CaTl3 in Pm-3m, cubic, (111) slab, 22.0 Å thick film / r2SCAN / workfunction: 3.56 eV
Li2SiSe2S in Cmc21 / HSE06 / ΔEf: -1.04 eV/atom
Ca2FeSbO6 in P21/c, neutral Sb-on-Fe antisite, 40-atom cell / DSH (remark: not the ground state) / calculated HOMO-LUMO gap: 1.862 eV / total spin magnetic moment of the cell: 13 μB / highest spin magnetic moment among all atomic sites: 4.398 μB
BaAgCuSb2 in P4/nmm, tetragonal, (100) slab, 9.4 Å thick film / HSE06 / workfunction: 4.03 eV
Fe3Co2 in P4/mmm, tetragonal, (110) slab, 7.9 Å thick film / HSE06 / workfunction: 4.74 eV
Hf2Pt2Se5Te3 in Pm, monoclinic, Cl substitutional on Se (site 3 of 5), 1 in every 10 substituted / HSE06+D3(BJ) / density of states within about 0.4 eV of the Fermi energy: 0.144 states/eV per atom
Sc4Ga2O in I4/mmm, tetragonal, (100) slab, 8.4 Å thick film / r2SCAN / average nearest-neighbor distance: 2.407 Å / slab thickness d between the centres of the outermost atoms: 6.514 Å / separation of the closest pair of atoms: 2.092 Å
In3Se4 in R-3m, rhombohedral, Pt substitutional on In (6-fold site), 1 in every 12 substituted / TM / density of states within about 0.4 eV of the Fermi energy: 0.157 states/eV per atom
Cu4Sn in P4/nbm, tetragonal / PET-OMAD-S (machine-learned potential) (remark: doubtful: the cell is unstable against strain in DFT) / C11: 93.89 GPa / C12: 165.4 GPa / C13: 81.58 GPa / C33: 180.9 GPa / C44: 5.53 GPa
MgSiO3 post-perovskite in Cmcm, Nb substituting for Si, 1 in 12 / HSEsol / calculated largest Eg near the Fermi energy: 2.742 eV / calculated HOMO-LUMO gap: 2.331 eV / total spin magnetic moment of the cell: 1 μB / highest spin magnetic moment among all atomic sites: 0.500 μB [experiment: undoped MgSiO3 (enstatite, Pbca): band gap 8.8 eV (300 K, normal-incidence specular reflectance)]
Ca5LaN4 in C2/m / HSE06 (remark: doubtful: it includes the strain energy of another functional's geometry) / ΔEf: -0.79 eV/atom
AuAg2In in P-3m1, neutral Au vacancy, 36-atom cell / r2SCAN (remark: doubtful) / density of states within about 0.4 eV of the Fermi energy: 0.275 states/eV per atom